Simulation summary

Calculations on Ca4CdO5 (space group Immm) with MACE-MPA-0 (machine-learned potential) yield a bulk modulus B0 of 106 GPa.

With optB86b-vdW, we obtain for the (11-20) surface of Ga2AsSb (space group P3m1) (8.4 Å film) an E_vac − E_CBM of 4.0 eV.

Calculations on Mg3ZnF8 (space group C2/m) with SevenNet-0 (machine-learned potential) yield a bulk modulus B0 of 88 GPa.

With LDA, we obtain for a (100) slab of CaSi (~11 Å thick, outermost Ca replaced by Y) a calculated Eg of 0.0 eV.

With PBE, we obtain for the (110) ordered Sn0.5Ge0.25Si0.25 surface (space group C2/m) (d_slab = 18.3 Å, hydrogen termination) an IP of 4.5 eV.

With PBEsol, we obtain for the (001) Al4GeO8 surface (space group C2/m) (thickness t = 15.1 Å) a surface formation energy of 1.7 J/m2.

With PBEsol, we obtain for a Sb atom occupying a Se lattice site (Sb_Se) in a sheet of HfSe2 (in-plane εxx = εyy = -0.8%, 1/24 substitution) a lattice constant a of 3.678 angstrom, a thickness d from the bottommost to the topmost atom of 3.530 angstrom, a mean dopant-site bond length (CN = 3) of 2.878 angstrom and a per-atom area change ΔA/A0 of 0.000 %.

Calculations on the (010) surface of FeCoB (space group Ima2) (5.0 Å film) with PBEsol yield an E_vac − EF of 4.0 eV.

Calculations on B2 NiMn (space group Pm-3m) with PBE yield an E_f of -0.1 eV per atom.

Calculations on ordered NiP0.5As0.5 (space group P3m1) with PBEsol yield a lattice constant a of 3.497 angstrom and a cell length c of 4.913 angstrom.

Calculations on a Pb atom occupying an Ag lattice site (Pb_Ag) (site 1 of 2) in Ag3Sb (space group Pmmn) (4.17% Pb-doped) with PBE yield an average DOS within approximately ±0.4 eV of the Fermi level of 0.264 states/eV per atom.

In experiments on MoB2 (P6/mmm), a = 3.04, c = 3.06 Å (C32, 68 at% B). With r²SCAN, we obtain for AlB2-type MoB2 a lattice constant a of 3.019 angstrom and a cell length c of 3.328 angstrom.

With PBEsol, we obtain for W3GeSi5 (space group Fmm2) a calculated Eg of 0.0 eV.

With LAK, we obtain for ordered Hf0.5Ti0.5N (space group P4/mmm) (at a (001) biaxial strain of +2%) an average DOS within approximately ±0.4 eV of the Fermi level of 0.403 states/eV per atom.

Calculations on N substituting for C (site 5 of 5) in SnSi4C5 (space group Cm) (1 in 15) with PW91 (remark: doubtful: it includes the strain energy of another functional's geometry) yield a ΔE_sub of -0.3 eV.

With PET-OMat-S (machine-learned potential), we obtain for the (001) BaH2 surface (space group Pnma) (thickness t = 3.9 Å) a surface formation energy of 0.4 J/m2.

With PBE, we obtain for a W atom occupying a Nb lattice site (W_Nb) in rhombohedral KNbO3 (14.3% W-doped) a calculated max. energy gap near EF of 1.620 eV and a calculated ε(lowest unoccupied) − ε(highest occupied) of 0.000 eV.

With PBEsol, we obtain for the (10-10) ScAgGe surface (space group P-62m) (thickness t = 15.7 Å) a surface formation energy of 1.6 J/m2.

Calculations on neutral O at an interstitial site (O_i) in perovskite KMgF3 (space group Pm-3m) (calculated in a cell of 40 atoms) with PBE0@PBE yield a calculated max. energy gap near EF of 7.055 eV and a calculated ε(lowest unoccupied) − ε(highest occupied) of 7.055 eV.

Calculations on CdZn2O3 (space group P63mc) with r²SCAN yield a lattice constant a of 3.324 angstrom and a cell length c of 16.52 angstrom.

With LDA, we obtain for the (100) PdNiSi2 surface (space group Pmn21) (thickness t = 11.9 Å) an average DOS within approximately ±0.2 eV of the Fermi level of 0.392 states/eV per atom.

With PBE, we obtain for the (0001) surface of β-Ge3N4 (space group P63/m) (6.2 Å film) a surface formation energy of 1.9 J/m2.

Calculations on the (0001) TaMo4 surface (space group R-3m) (thickness t = 18.2 Å) with SCAN yield an average DOS within approximately ±0.2 eV of the Fermi level of 0.615 states/eV per atom.

Calculations on the (001) CoWP surface (space group Pnma) (thickness t = 6.7 Å) with r²SCAN (remark: doubtful: it includes the strain energy of another functional's geometry) yield a surface formation energy of 2.6 J/m2.

With PBE, we obtain for the (001) PdSi surface (space group P213) (thickness t = 7.3 Å) a mean nearest-neighbour (NN) spacing of 2.477 angstrom, a film thickness measured between the outermost atomic centers of 5.554 angstrom and a shortest interatomic distance d_min of 2.425 angstrom.

With vdW-DF2, we obtain for a vanadium atom occupying a Mo lattice site in a sheet of ordered W0.5Mo0.5S2 (doped with 16.7% vanadium, biaxially strained in-plane by +2%) an E_vac − EF of 6.0 eV.

With WC, we obtain for Si5Ge3 (space group P-43m) (remark: doubtful: it includes the strain energy of another functional's geometry) a ΔE_mix vs. Fd-3m Ge and Fd-3m Si of 14.47 meV per atom.

With RPBE, we obtain for TiV3O8 (space group C2/m) a magnetization M of 0.3 Bohr magnetons per atom.

Calculations on the (001) Ag surface (space group Fm-3m) (thickness t = 8.3 Å) with PBE yield an average DOS within approximately ±0.2 eV of the Fermi level of 0.279 states/eV per atom.

Calculations on a Nb atom occupying a Hf lattice site (Nb_Hf) (site 2 of 2) in ordered Hf0.8Ti0.2C (space group C2/m) (1 of 12 replaced) with r²SCAN yield a lattice constant a of 5.607 angstrom, a cell length b of 3.237 angstrom, a cell length c of 13.29 angstrom, a mean dopant-site bond length (CN = 6) of 2.264 angstrom and a relative change in volume per atom of -0.780 %.

Calculations on a Sb atom occupying a W lattice site (Sb_W) in a sheet of TaWSe4 (25% Sb-doped) with PBE yield an E_vac − EF of 5.3 eV.

Calculations on a (100) slab of rammelsbergite (NiAs2) (thickness t = 4.7 Å) with LDA yield a surface formation energy of 1.8 J/m2.